Computed values

At the HSE06+D3 level, a 2D slab of triclinic CuC2NH2Br (space group P-1) (1L) shows a VBM depth below vacuum of 5.2 eV.
At the PBEsol level, a Sb atom occupying a Se lattice site (Sb_Se) in a sheet of In2S2Se (11.1% Sb-doped) shows a largest local magnetic moment (spin contribution) of 0.260 μB.
According to HISS, the (110) face of monoclinic BK3P2 (space group C2/c) (6.2 Å thick) has a CBM depth below vacuum of 1.4 eV.
According to PBEsol, the (100) surface of CeCoGe3 (space group I4mm) (10.6 Å film) has a surface energy σ of 1.3 J m⁻².
At the HSE06 level, an As atom occupying a N lattice site (As_N) (7-fold site) in monoclinic Ca2Li4MgN6Si2 (space group C2/m) (5.56% As-doped) shows a computed largest energy gap near the Fermi level of 3.893 eV and a computed energy of the lowest unoccupied state relative to the highest occupied state of 3.893 eV.
According to PBEsol, neutral interstitial Ge (Ge_i) in hexagonal AuBaGe (space group P63/mmc) (cell size N_atoms = 24) has a density of states within about 0.4 eV of the Fermi energy of 0.515 states/eV per atom.
According to r2SCAN, tetragonal Ge2IrNi2Si (space group P4mm) has a density of states within about 0.4 eV of the Fermi energy of 0.512 states/eV per atom, a Hill-averaged shear modulus GH of 53.52 GPa, a polycrystalline Young's modulus (Hill) of 145.4 GPa, a C11 of 219.8 GPa, a C12 of 133.6 GPa and a C13 of 142.1 GPa.
According to SCAN+rVV10, a P atom occupying a N lattice site (P_N) in rhombohedral Hf2InN (space group R-3m) (1-in-7 replacement) (remark: doubtful: it includes the strain energy of another functional's geometry) has a substitution energy E_sub of 2.3 eV.
At the HSE06 level, monoclinic CuNi4 (space group C2/m) (remark: doubtful: the cell isn't fully relaxed) shows a density of states within about 0.4 eV of the Fermi energy of 0.348 states/eV per atom, a spin polarization P close to the Fermi level of -35.62 % and a largest local magnetic moment (spin contribution) of 0.965 μB.
According to r²SCAN+D3(BJ)-ATM, a neutral B-site vacancy (V_B) (site 4 of 6) in orthorhombic B20Na3 (space group Cmmm) (cell size N_atoms = 46) has a density of states within about 0.4 eV of the Fermi energy of 0.064 states/eV per atom.
According to PBEsol, a substitutional Sc dopant (Sc_Ti) (14-fold site) in omega-phase titanium (1-in-36 replacement) has a substitution energy E_sub of 0.2 eV.
According to r2SCAN, La substituting for Y (15-fold site) in Y5Sb3 (space group P63/mcm) (1 in 20) has a density of states within about 0.4 eV of the Fermi energy of 0.732 states/eV per atom.